Simulation summary

crystal; space group; method; result
columbite-type nickel(II) metavanadate; -; r²SCAN+U+rVV10; "ρ_calc 4.86 g/cm3; ΔE vs. competing phases -15 meV/atom"
Cu2MgSiSeS3; Pmn21; r2SCAN meta-GGA; "ρ_calc 3.79 g/cm3; ΔE vs. competing phases 12 meV/atom; E_coh 3.99 eV per atom"
MoAl31Sb8As24; #8; r²SCAN+rVV10; "ρ_calc 3.96 g/cm3; ΔE vs. competing phases 74 meV/atom; E_coh 3.84 eV per atom"
Zr7Rh3; P63mc; r2SCAN meta-GGA; "ρ_calc 7.54 g/cm3; ΔE vs. competing phases 0 meV/atom; E_coh 6.15 eV per atom; density of states at the Fermi level 0.95 per eV per atom"
ordered HgTe0.25Se0.75; #121; r²SCANh; "ρ_calc 7.90 g/cm3; ΔE vs. competing phases 6 meV/atom"
YbBi2; #63; r²SCAN+rVV10; "ρ_calc 11.19 g/cm3; ΔE vs. competing phases -31 meV/atom; E_coh 3.10 eV per atom; density of states at the Fermi level 0.53 per eV per atom"
Heusler Co2MnSi; -; r2SCAN meta-GGA; "ρ_calc 7.66 g/cm3; ΔE vs. competing phases -66 meV/atom; E_coh 4.83 eV per atom; density of states at the Fermi level 0.28 per eV per atom"
Sc7Hg2Te2; #44; r²SCAN+rVV10; "ρ_calc 6.22 g/cm3; ΔE vs. competing phases 41 meV/atom; E_coh 3.99 eV per atom; density of states at the Fermi level 0.75 per eV per atom"
zircon-type ScAsO4; I41/amd; r2SCAN meta-GGA; "ρ_calc 4.41 g/cm3; ΔE vs. competing phases -113 meV/atom; E_coh 5.48 eV per atom"
ThP2; #62; r2SCAN meta-GGA; "ρ_calc 7.39 g/cm3; ΔE vs. competing phases 31 meV/atom; E_coh 5.48 eV per atom; density of states at the Fermi level 0.11 per eV per atom"
Mg3Pd3Au2; #55; r2SCAN meta-GGA; "ρ_calc 10.17 g/cm3; ΔE vs. competing phases 3 meV/atom; E_coh 3.66 eV per atom; density of states at the Fermi level 0.27 per eV per atom"
Pr24Mg7Bi; #123; r2SCAN meta-GGA; "ρ_calc 6.01 g/cm3; ΔE vs. competing phases 51 meV/atom; density of states at the Fermi level 1.10 per eV per atom"